Simulation summary

Crystal, Space group, System, Functional, Remark, Isotropic ⁹¹Zr HFCC [MHz]
monoclinic zirconia, No. 14, "scandium substituting for zirconium paired with gallium substituting for zirconium, charge -1, spin 1/2, about C1 symmetry, nucleus: Zr with 7 O at 2.05 to 2.28 Å, 2.28 Å from the atom with the most spin", r²SCAN on HSE06 geometries, this charge is never the stable one; the isotropic part is numerically unsure by about 3 MHz; the isotropic part lacks core polarization; in a test radical the isotropic part was over 25% off the all-electron value, 9.88